## H-Si(111) surface with each top Si atom singly terminated, etch step (*Si)Si(OH)3 + HF(g) → *SiH + SiF(OH)3(g) (HF breaking the last Si-Si back bond), 1.15 nm² cell
rev-vdW-DF2//r2SCAN+rVV10 results
remark: r2SCAN+rVV10 missed its lab check on barriers
activation energy from the adsorbed state: 1.52 eV
TS energy relative to isolated reactants: 0.99 eV
activation energy of the reverse reaction starting from the adsorbed products: 2.34 eV

## Al(CH$_{3}$)$_{3}$F on Al-terminated Al$_{3}$Ti(110)
optB88-vdW//rev-vdW-DF2 results
remark: the same calculation in rev-vdW-DF2 missed its lab check
E$_{f}$ (vs. Al(s), CH$_{4}$(g), HF(g), H$_{2}$(g)): -0.90 eV

## H-covered Si(001)-2×1, with one P atom in the nearest like top site that isn't bonded to the site, reaction H* + H* → H2(g) (recombinative desorption) at the two atoms of one dimer (Si-H and Si-H), no H on P, 2.36 nm² cell
transition-state theory on HSE06-D3(BJ)//r2SCAN+rVV10 results
remark: r2SCAN+rVV10 missed its lab check on barriers
log k (base 10, s⁻¹), 400 °C: -5.9
log k (base 10, s⁻¹), 600 °C: -1.4
log k (base 10, s⁻¹), 800 °C: 1.4
log k (base 10, s⁻¹), 1000 °C: 3.3

## a-InGaZnO (In:Ga:Zn = 1:1:2), O atom (bonded to 2 Ga and 1 Zn; 2.65 Å from the defect) at an O vacancy holding one H (charge -1; as H on metal; the missing O was bonded to 2 Ga and 1 Zn; nearest metals In at 1.8 Å, Zn at 2.1 Å, Ga at 2.7 Å, In at 3.0 Å and Ga at 3.1 Å)
DFT (r2SCAN) results
remark: such values missed their lab check; a learned potential made the glass; it may ionize in a larger cell; metals trap two of the electrons, and in HSE06 such forms are almost never as stable as charge +1
electric quadrupole coupling constant C_Q of the O-17 nucleus: -3.70 MHz
η (EFG): 0.48

## perovskite SrCeO3, stress-free, space group Pnma, pseudocubic axes a ≤ b ≤ c
PBEsol on r2SCAN+rVV10 geometries results
remark: not checked against measurements
mean Born effective charge Z*$_{aa}$ of Sr: 2.36 e
average Born effective charge of Sr along the b axis: 2.50 e
average c-axis Born charge of strontium: 2.50 e
mean Born effective charge Z*$_{aa}$ of Ce: 5.42 e
average Born effective charge of Ce along the b axis: 5.52 e
average c-axis Born charge of cerium: 5.52 e

## bare W(110), reaction Hf(NMe2)4 → C8H23HfN4* + H* (by C-H scission; Hf(NMe2)4 = tetrakis(dimethylamido)hafnium) at a full inhibitor layer of 1-hexyne (bound by BuCCH → C6H9* + ½ H2; 5.4 per nm²), 1.48 nm² cell
r2SCAN+rVV10 results
remark: not checked against measurements; from a constrained structure, not a true saddle
E$_{TS}$ relative to the separated reactants: 4.02 eV
activation barrier from the adsorbed state: 4.69 eV
transition-state energy difference between the inhibited and uninhibited surfaces (inhibited − uninhibited, each at its best site): 7.64 eV

## monoclinic ZrO$_{2}$, O$_{i}$, charge -1, spin 1/2, about C1 symmetry, nucleus: Zr with 8 O at 2.06 to 2.37 Å, 2.36 Å from the atom with the most spin
PBEsol on HSE06 geometries results
remark: this charge is never the stable one
quadrupolar coupling constant of ⁹¹Zr: -32.0 MHz
site spin magnetisation (Voronoi-cell integration): -0.003 electrons

## Al(acac)(CH3) adsorbed on Al-terminated RuAl(100), acac: acetylacetonate
r2SCAN+rVV10//rev-vdW-DF2 results
remark: the same calculation in rev-vdW-DF2 missed its lab check
E$_{f}$ (vs. Al(s), CH$_{4}$(g), H$_{2}$O(g), H$_{2}$(g)): 2.57 eV